| compound | system | method | remark | result |
|---|---|---|---|---|
| amorphous SiO2 with an amorphous HfO2 overlayer | Si atom (bonded to 3 O at 1.54 to 1.56 Å; 2.2 Å from the defect's centre; 3.6 Å into the amorphous SiO2 from the interface) at an O vacancy (charge +2; 3.1 Å into the amorphous SiO2 from the interface) in a stack | HSE06 ΔSCF | atoms' shifts narrowly missed their lab check; one small model of the interface; includes a wider rearrangement of the stack; the frozen core made Si's shifts 12% too large in test molecules; not converged with the cell's size | core-level Si 2p binding-energy shift (relative to the mean line inside the amorphous SiO2 without the defect) 2.21 eV |
| clean W(110) surface | reaction [C2H6N]* + HfCp(OMe)3 → OMe* + [C2H6N]Hf(C5H5)(OMe)2 (HfCp(OMe)3 = (cyclopentadienyl)trimethoxohafnium) at a full inhibitor layer of bis(dimethylamino)dimethylsilane (bound by SiMe2(NMe2)2 → SiC4H12N* + C2H6N*; 1.3 per nm²), 1.48 nm² surface unit cell | rev-vdW-DF2//r2SCAN+rVV10 | not checked against measurements | reaction energy (from the separated reactants to the separated products) 0.25 eV |
| α-quartz SiO2(0001) with a geminal silanol density of 9.7 nm⁻² | surface O atom (bonded to Si; accepting an H bond from N, accepting an H bond from O; 0.1 Å below the adsorbate-free surface's top heavy atom) beside reacted Sn(NMe2)4 (turned into C8H26N4Sn (with H2 from the slab, on O)), adsorbed at an areal density of 0.70/nm² | PBEsol ΔSCF on r2SCAN+rVV10 geometries | its lab check passed, but had no case like this; other products may be lower | core-level O 1s binding energy (from the vacuum level of the adsorbate-free surface, calibrated to one measured line) 535.72 eV; core-level O 1s binding-energy shift (relative to the substrate's own line) -2.26 eV |
| vacant O site near the interface of amorphous Al2O3 on bixbyite-phase In2O3(001) | at a depth of 2.4 Å from interface 1 in bixbyite In2O3 | HISS | one site in one model; a metastable level in HSE06; the same calculation in HSE06 missed its lab check | transition level above valence band of bixbyite In2O3 (+2/+1) 3.53 eV; transition level above valence band of bixbyite In2O3 (+1/0) 3.36 eV |
| cyclo[C(CH2)CCHCHCH] adsorbed on Sc/Si-terminated ScSi(010) (axes c < a < b) | - | rev-vdW-DF2 | - | shortest bond from adsorbate C to surface Sc 2.30 Å; longest C-C bond length within the adsorbate 1.50 Å |
| aqueous-phase [Ce(HPO4)(H2O)8]+ | tricapped trigonal prismatic, doublet, ligand bound by 1 phosphoryl O, protonated at phosphoryl O; ligand, in any protonation state: phosphate | B3LYP-D4/C-PCM with no outer waters | - | bond length from Ce to the ligand's phosphoryl O 2.423 Å; shortest bond length from Ce to water 2.611 Å; longest bond length from Ce to water 2.659 Å |
| solid Ga(C11H13N2O)(Me)2 (C11H13N2O has SMILES CC([O-])=CC(C)=NCc1ccccn1) | molecular crystal, space group Pnma, 4 formula units per primitive cell, hypothetical packing copied from the Al analogue | PBE0-D4//rev-vdW-DF2 | the same calculation in rev-vdW-DF2 missed its lab check on differences between like compounds | static sublimation energy (no vibrations) 106.6 kJ/mol; sublimation enthalpy at 298 K (estimated as the static energy minus 2RT) 101.6 kJ/mol; D4 dispersion part of the static sublimation energy 115.0 kJ/mol |
| gas-phase dissociative electron attachment e⁻ + Zr(OEt)3 → Zr(OEt)2⁻ + OEt | - | B2GP-PLYP-D3(BJ)//ωB97X-D3(BJ) | not checked against measurements; a structure keeps a stray imaginary mode | thermochemical threshold energy at 0 K 4.64 eV |
| O diffusing outward at the Ru(0001) surface | oxygen at 1.7 atoms/nm², resurfacing from the most favorable site at most 2.15 Å deep to the most favorable surface site | RPBE on rescaled rev-vdW-DF2 geometries | - | overall barrier (without zero-point energy) 0.42 eV |
| the gas-phase dissociative ionization e⁻ + Si(NMe2)3(OiPr) → Si(NMe2)2(OiPr)⁺ + NMe2 + 2 e⁻ | - | ωB97M-V//ωB97X-D3(BJ) | not checked against measurements | thermochemical threshold energy at 0 K 9.44 eV |
| germanium-I | C-vacancy complex (VGe–CGe), net magnetization 2 μB (q = -2), 1 μB (q = -3) | HISS | the spin is unsure; such values missed their lab check | relaxation energy (charge -2, from the geometry of charge -3) 0.11 eV; Huang Rhys factor (charge -2, from the geometry of charge -3) 8.9; effective phonon energy (charge -2, along the -2/-3 configuration coordinate) 13 meV; relaxation energy (charge -3, from the geometry of charge -2) 0.16 eV; Huang Rhys factor (charge -3, from the geometry of charge -2) 12; effective phonon energy (charge -3, along the -2/-3 configuration coordinate) 13 meV |
| reaction 5 Al(C2H5)3(g) + TaBr5(g) → Ta(s) + 5 Al(C2H5)2Br(g) + 5/2 C2H4(g) + 5/2 C2H6(g) | - | RPBE//rev-vdW-DF2 | this method missed its lab check, putting depositions too far uphill | electronic reaction energy -2.30 eV; reaction free energy with each gas at 1 bar (200 °C) -4.93 eV; reaction free energy with each gas at 1 bar (300 °C) -5.46 eV; reaction free energy with each gas at 1 bar (400 °C) -5.97 eV |
| otherwise H-covered Si(110) | band of the Si-H stretch of SiH3 bonded to Si (2 modes per cell) at the reacting site after the step Si2H6(g) → Si2H5* + H* (at two bonded surface atoms (bare Si and bare Si)), 1.3 nm² cell | rev-vdW-DF2 | not checked against measurements; the product may have lower forms | infrared intensity (per cell, field normal to the surface) 69 km/mol |
| SiH3N(C(CH3)(NCH(CH3)2))(CH(CH3)2) adsorbed on Ni-terminated δ-Ni2Si(100) (axes b < a < c) | - | rev-vdW-DF2 | - | zero-point energy change on adsorption -0.04 eV; net Bader charge on the adsorbate 0.00 e; work function change on adsorption (one adsorbate per 1.57 nm²) -0.93 eV; highest harmonic wavenumber of the adsorbate 3045 cm-1 |
| gaseous GeF4(OH2) | name: aquatetrafluorogermanium | binary-encounter-Bethe (BEB) theory on Hartree-Fock orbitals with an ωB97M-V threshold | not checked against measurements | total electron-impact ionization cross section at 15 eV 0.0382 Å²; total electron-impact ionization cross section at 20 eV 0.609 Å²; total electron-impact ionization cross section at 30 eV 3.12 Å²; total electron-impact ionization cross section at 50 eV 6.04 Å²; total electron-impact ionization cross section at 70 eV 7.36 Å²; total electron-impact ionization cross section at 100 eV 8.02 Å² |
| SiHOC(CH3)(CHC(CH3)(O))/CoSi2(110) (Co/Si termination) | - | rev-vdW-DF2 | - | shortest bond from adsorbate C to surface Co 2.09 Å; shortest bond from adsorbate O to surface Si 1.72 Å; shortest bond from adsorbate C to surface Si 1.94 Å; shortest bond from adsorbate Si to surface Co 2.18 Å; shortest bond from adsorbate Si to surface Si 2.40 Å; longest C-C bond length within the adsorbate 1.51 Å |
| Si52N56H16 supercell representing Si-rich amorphous SiN:H with 13 at% H | reaction Si-Si + H2O → Si-OH + H-Si of one molecule with one Si-Si bond, at one 2.37 Å bond picked for a low product, with the attacked Si bonded to 3 N and 1 Si, and the leaving Si to 3 N and 1 Si at angles of 98°, 98° and 117° to the bond | PBE0-D3(BJ) on r2SCAN+rVV10 geometries | not checked against measurements; the glass is a bond-switching model | energy of the molecule beside the bond before it reacts (relative to the free gas and the empty glass) 0.41 eV |
| gaseous HfF4(OMe2) | name: (dimethyl ether)tetrafluorohafnium | B2GP-PLYP-D3(BJ)//ωB97X-D3(BJ) | not checked against measurements; the ion is at best metastable; a dipole-bound anion wouldn't show in this basis | adiabatic electron affinity -0.36 eV |
| single ruthenium atom on the (110) face of vanadium | - | r2SCAN+rVV10 | this method missed its lab check on metal adatoms; the slab's magnetism may be an artefact | adsorption energy from the free atom (negative if bound) -6.509 eV |
| BF3_ads on molybdenum (111) | - | optB88-vdW//rev-vdW-DF2 | the same calculation in rev-vdW-DF2 missed its lab check | adsorption energy (negative if bound) -1.23 eV; formation energy (against HF(g), BH3(g) and H2(g)) -5.46 eV |
| gas-phase dissociative electron attachment e⁻ + AlH(OSiMe3) → AlH⁻ + OSiMe3 | - | CCSD(T)//ωB97X-D3(BJ) | not checked against measurements | thermochemical threshold energy at 0 K 4.13 eV |
| amorphous HfO2 with 6.7 OH per nm² | reaction O-H* + Hf(MeCp)2Me2 → O-Hf(MeCp)Me2* + MeCpH (Hf(MeCp)2Me2 = dimethylbis(methylcyclopentadienyl)hafnium) at a full inhibitor layer of bis(dimethylamino)dimethylsilane (bound by SiMe2(NMe2)2 + H* → SiC4H12N* + C2H7N; 1.7 per nm²), less one molecule per cell,, 1.19 nm² cell | r2SCAN+rVV10 | not checked against measurements; an unconfirmed saddle; one patch of a glass that a learned potential made | transition-state energy (relative to the separated reactants) 1.14 eV; activation barrier (from the adsorbed state) 2.45 eV; shift of the transition-state energy by the inhibitor (inhibited less uninhibited surface, each at its best site) 1.19 eV |
| the gas-phase ion-pair formation e⁻ + SiHFI2 → SiFI2⁺ + H⁻ + e⁻ | - | PBE0-D3(BJ)//ωB97X-D3(BJ) | not checked against measurements | thermochemical threshold energy at 0 K 10.57 eV |
| pre-reactive complex for the protonolysis reaction Al(CH3)2Cl + CH3OH → Al(CH3O)(CH3)Cl + CH4 in the gas phase | multiplicity: singlet | ωB97M-V//ωB97X-D3(BJ) | not checked against measurements | enthalpy at 298 K relative to the separated reactants -95.9 kJ/mol |